Calculated properties

| compound | space group | system | theory | remark | result |
|---|---|---|---|---|---|
| cubic TiSrO3 | Pm-3m | Mg substitutional on Sr (Mg_Sr) | DFT-HSE06 | the carriers may be the host's own; a charge may not be stable; the host's gap is unsure | (0/2+) charge transition level above the VBM 0.80 eV; (0/2+) charge transition level below the CBM 2.53 eV |
| ZnO | - | N–N complex (N_O–N_O), lowest formation energy configuration for each q | DFT-HSE06 | not checked against measurements | (−/2+) charge transition level above the VBM 1.85 eV; pressure dependence of the (+2/-1) level above EV, d(ET − EV)/dP -28 meV/GPa; pressure coefficient of the (+2/-1) transition level relative to the conduction band, as depth below the CBM 44 meV/GPa |